Computed values

According to DFT-r2SCAN, Ga2GeSe (space group I-42d) (remark: signs depend on the cell's orientation) has an electrons' part of the Pockels coefficient (r63) of 4.64 pm/V and an electrons' part of the Pockels coefficient (r41) of 4.40 pm/V.
According to DFT-r2SCAN, strontium dialuminate (SrAl4O7) (space group Pmn21) (remark: signs depend on the cell's orientation) has an electrons' part of the Pockels coefficient (r33) of 0.33 pm/V, an electrons' part of the Pockels coefficient (r23) of -0.15 pm/V, an electrons' part of the Pockels coefficient (r51) of 0.11 pm/V, an electrons' part of the Pockels coefficient (r42) of -0.15 pm/V and an electrons' part of the Pockels coefficient (r13) of 0.11 pm/V.
At the r²SCAN and r²SCAN+rVV10 level, cadmium(II) selenide (CdSe) (space group R3m) (remark: signs depend on the cell's orientation) shows an electrons' part of the Pockels coefficient (r33) of -3.23 pm/V, an electrons' part of the Pockels coefficient (r13) of 1.57 pm/V, an electrons' part of the Pockels coefficient (r51) of 1.56 pm/V and an electrons' part of the Pockels coefficient (r22) of -0.90 pm/V.
At the DFT-r2SCAN level, YScO2(O2) (space group Cm) (remark: signs depend on the cell's orientation) shows an electrons' part of the Pockels coefficient (r21) of -0.43 pm/V, an electrons' part of the Pockels coefficient (r62) of -0.40 pm/V, an electrons' part of the Pockels coefficient (r11) of 0.24 pm/V, an electrons' part of the Pockels coefficient (r42) of -0.47 pm/V, an electrons' part of the Pockels coefficient (r53) of -0.31 pm/V and an electrons' part of the Pockels coefficient (r33) of 0.15 pm/V.
According to DFT-r2SCAN, CaMgNiH4 (space group P213) (remark: signs depend on the cell's orientation) has an electrons' part of the Pockels coefficient (r41) of -1.94 pm/V.
According to r²SCAN and r²SCAN+rVV10, ScInSe3 (space group Cmc21) (remark: signs depend on the cell's orientation) has an electrons' part of the Pockels coefficient (r13) of 0.92 pm/V, an electrons' part of the Pockels coefficient (r23) of 0.02 pm/V, an electrons' part of the Pockels coefficient (r33) of -0.62 pm/V, an electrons' part of the Pockels coefficient (r42) of 0.01 pm/V and an electrons' part of the Pockels coefficient (r51) of 0.95 pm/V.
At the r²SCAN and r²SCAN+rVV10 level, elemental selenium (Se) (space group C2221) (remark: signs depend on the cell's orientation) shows an electrons' part of the Pockels coefficient (r63) of -3.27 pm/V, an electrons' part of the Pockels coefficient (r41) of -2.57 pm/V and an electrons' part of the Pockels coefficient (r52) of -2.17 pm/V.
At the DFT-r2SCAN level, Zn2MoO4(SeO3) (space group P21) (remark: signs depend on the cell's orientation) shows an electrons' part of the Pockels coefficient (r32) of 0.25 pm/V, an electrons' part of the Pockels coefficient (r43) of 0.25 pm/V, an electrons' part of the Pockels coefficient (r52) of -0.10 pm/V, an electrons' part of the Pockels coefficient (r41) of -0.10 pm/V, an electrons' part of the Pockels coefficient (r12) of 0.34 pm/V and an electrons' part of the Pockels coefficient (r63) of -0.10 pm/V.
According to r²SCAN and r²SCAN+rVV10, Mg2TeSe (space group Cm) (remark: signs depend on the cell's orientation) has an electrons' part of the Pockels coefficient (r23) of 1.03 pm/V, an electrons' part of the Pockels coefficient (r42) of 1.03 pm/V, an electrons' part of the Pockels coefficient (r11) of -1.18 pm/V, an electrons' part of the Pockels coefficient (r31) of 0.69 pm/V, an electrons' part of the Pockels coefficient (r53) of 0.69 pm/V and an electrons' part of the Pockels coefficient (r21) of 0.48 pm/V.
According to DFT-r2SCAN, Zn2GaPN4 (space group I-4) (remark: signs depend on the cell's orientation) has an electrons' part of the Pockels coefficient (r41) of -0.74 pm/V, an electrons' part of the Pockels coefficient (r63) of -0.73 pm/V, an electrons' part of the Pockels coefficient (r51) of 0.12 pm/V and an electrons' part of the Pockels coefficient (r13) of 0.12 pm/V.
At the DFT-r2SCAN level, AuSiP (space group R3m) (remark: signs depend on the cell's orientation) shows an electrons' part of the Pockels coefficient (r33) of 1.15 pm/V, an electrons' part of the Pockels coefficient (r22) of -0.03 pm/V, an electrons' part of the Pockels coefficient (r13) of 0.04 pm/V and an electrons' part of the Pockels coefficient (r51) of 0.04 pm/V.
At the DFT-r2SCAN level, SrCa2(TeO3)3 (space group P21) (remark: signs depend on the cell's orientation) shows an electrons' part of the Pockels coefficient (r32) of -0.50 pm/V, an electrons' part of the Pockels coefficient (r22) of -0.54 pm/V, an electrons' part of the Pockels coefficient (r43) of -0.48 pm/V, an electrons' part of the Pockels coefficient (r63) of 0.10 pm/V, an electrons' part of the Pockels coefficient (r52) of 0.11 pm/V and an electrons' part of the Pockels coefficient (r61) of 0.12 pm/V.
According to DFT-r2SCAN, Mg2GaSbO6 (space group R3) (remark: signs depend on the cell's orientation) has an electrons' part of the Pockels coefficient (r13) of 0.14 pm/V, an electrons' part of the Pockels coefficient (r33) of 0.87 pm/V, an electrons' part of the Pockels coefficient (r51) of 0.14 pm/V, an electrons' part of the Pockels coefficient (r11) of -0.18 pm/V, an electrons' part of the Pockels coefficient (r22) of -0.35 pm/V and an electrons' part of the Pockels coefficient (r41) of 0.00 pm/V.
According to DFT-r2SCAN, germanium(IV) oxide (GeO2) (space group Pna21) (remark: signs depend on the cell's orientation) has an electrons' part of the Pockels coefficient (r33) of -1.16 pm/V, an electrons' part of the Pockels coefficient (r23) of 0.60 pm/V, an electrons' part of the Pockels coefficient (r13) of 0.48 pm/V, an electrons' part of the Pockels coefficient (r51) of 0.48 pm/V and an electrons' part of the Pockels coefficient (r42) of 0.60 pm/V.
At the DFT-r2SCAN level, GaSnIrS2 (space group Cm) (remark: signs depend on the cell's orientation) shows an electrons' part of the Pockels coefficient (r11) of -3.81 pm/V, an electrons' part of the Pockels coefficient (r21) of -1.96 pm/V, an electrons' part of the Pockels coefficient (r62) of -2.21 pm/V, an electrons' part of the Pockels coefficient (r23) of 1.65 pm/V, an electrons' part of the Pockels coefficient (r31) of -1.88 pm/V and an electrons' part of the Pockels coefficient (r53) of -1.81 pm/V.
According to r²SCAN and r²SCAN+rVV10, AgIn5Se4S4 (space group P-42m) (remark: signs depend on the cell's orientation) has an electrons' part of the Pockels coefficient (r41) of -2.92 pm/V and an electrons' part of the Pockels coefficient (r63) of -2.88 pm/V.
At the DFT-r2SCAN level, AgSiBO4 (space group I-4) (remark: signs depend on the cell's orientation) shows an electrons' part of the Pockels coefficient (r51) of 0.12 pm/V, an electrons' part of the Pockels coefficient (r13) of 0.12 pm/V, an electrons' part of the Pockels coefficient (r63) of 0.26 pm/V and an electrons' part of the Pockels coefficient (r41) of 0.27 pm/V.
According to DFT-r2SCAN, Ga5P3Se2S (space group Pmm2) (remark: signs depend on the cell's orientation) has an electrons' part of the Pockels coefficient (r51) of 2.35 pm/V, an electrons' part of the Pockels coefficient (r13) of 2.29 pm/V, an electrons' part of the Pockels coefficient (r23) of -2.47 pm/V, an electrons' part of the Pockels coefficient (r42) of -2.46 pm/V and an electrons' part of the Pockels coefficient (r33) of 0.39 pm/V.
According to DFT-r2SCAN, LaSiO3F (space group P-62c) (remark: signs depend on the cell's orientation) has an electrons' part of the Pockels coefficient (r11) of -0.50 pm/V.
According to DFT-r2SCAN, CuAu-ordered GaAlAs2 (space group P-4m2) (remark: signs depend on the cell's orientation) has an electrons' part of the Pockels coefficient (r13) of 2.38 pm/V and an electrons' part of the Pockels coefficient (r51) of 2.38 pm/V.
At the DFT-r2SCAN level, SrSiP2 (space group I-42d) (remark: signs depend on the cell's orientation) shows an electrons' part of the Pockels coefficient (r63) of -1.35 pm/V and an electrons' part of the Pockels coefficient (r41) of -1.56 pm/V.
At the DFT-r2SCAN level, InAl2P3 (space group Cc) (remark: signs depend on the cell's orientation) shows an electrons' part of the Pockels coefficient (r33) of -2.05 pm/V, an electrons' part of the Pockels coefficient (r21) of -1.43 pm/V, an electrons' part of the Pockels coefficient (r62) of -1.44 pm/V, an electrons' part of the Pockels coefficient (r11) of 1.42 pm/V, an electrons' part of the Pockels coefficient (r51) of 0.99 pm/V and an electrons' part of the Pockels coefficient (r42) of 1.01 pm/V.
At the DFT-r2SCAN level, BaCa2Y6O12 (space group P-6) (remark: signs depend on the cell's orientation) shows an electrons' part of the Pockels coefficient (r11) of -0.06 pm/V and an electrons' part of the Pockels coefficient (r22) of 0.02 pm/V.
At the DFT-r2SCAN level, Zn3GaRhO6 (space group R3m) (remark: signs depend on the cell's orientation) shows an electrons' part of the Pockels coefficient (r51) of -0.45 pm/V, an electrons' part of the Pockels coefficient (r13) of -0.37 pm/V, an electrons' part of the Pockels coefficient (r33) of 0.00 pm/V and an electrons' part of the Pockels coefficient (r22) of -0.08 pm/V.